Formula & System & Theory & Remark & Result \\
\hline
reaction Ir(MeCp)(cod)* → Ir(cod)* + (MeCp)* on Ir(111) precovered with 5.6 NH per nm² & 1.61 nm² cell, cod: 1,5-cyclooctadiene & rev-vdW-DF2 & this method missed its lab check on clean surfaces' barriers; the layer has a lower arrangement that the search missed; the search may have missed a lower arrangement of the layer; DFT didn't follow the whole path & forward activation barrier from the adsorbed reactant 1.95 eV; transition-state energy relative to the gas-phase reactant 0.87 eV \\
the reaction Rh(acac)(cod)* → Rh(cod)* + acac* on Rh(211) precovered with 11.2 B per nm² & 1.78 nm² cell, acac: acetylacetonate, cod: 1,5-cyclooctadiene & rev-vdW-DF2 & this method missed its lab check on clean surfaces' barriers; the surface itself rearranges & forward activation barrier from the adsorbed reactant 0.35 eV \\
the reaction HCOOH* → HCOO* + H* on Mo(321) precovered with 3.0 (CH3)3CN per nm² & 1.67 nm² cell & r²SCAN+rVV10//rev-vdW-DF2 & the same calculation in rev-vdW-DF2 missed its lab check on clean surfaces' barriers; the layer rearranges into a lower form than its reference; the layer has a lower arrangement that the search missed; counts from the reactant's rearranged layer; the search may have missed a lower arrangement of the layer & forward activation barrier from the adsorbed reactant 0.45 eV \\
HCHO* → CH2* + O* on Ru(0001) already carrying 5.9 × 10¹⁴ C2H5/cm² & cell cross-section 1.02 nm^2 & RPBE//rev-vdW-DF2 & the reactant is unbound in this method, so this means little & forward activation barrier from the adsorbed reactant 0.96 eV \\